DFT results

When AuScO2 [No. 194] is calculated with DFT-HSE06, the calculated energy band gap is 3.01 eV.
We ran an optimally tuned hybrid with spin-orbit coupling on Cu3TaTe4 [P-43m] and found that its calculated energy band gap is 1.73 eV.